additional tungsten atom in the amorphous LaAlO₃ matrix, charge 0 e, most stable site in each amorphous cell, cell-averaged
functional: DFT (r2SCAN)
remark: this method missed its lab check; a learned potential made the glass
distance between W and the closest atom: 1.83 angstrom